Within rev-vdW-DF2//r2SCAN+rVV10, Ta(NMe2)5 adsorbed on bare Si(100), with buckled dimers (p(2×2)) (non-dissociative adsorption, θ = 0.85 nm⁻²) (remark: the same calculation in r2SCAN+rVV10 missed its lab check; partly dissociated, with a bond stretched by over 18%; at best metastable, as a reacted form is lower in r2SCAN+rVV10) is found to have an E_slab+ads − E_slab − E_ads,free of -1.90 eV.